Computed values

[DFT (r2SCAN)] Ru at the fcc Cu Σ27(115)[1-10] symmetric tilt grain boundary, substituting on the most compressed Cu site, one solute atom per 1.00 nm² (remark: this method missed its lab check): segregation energy ΔE_seg from a bulk Cu substitutional site (negative if bound) = 0.18 eV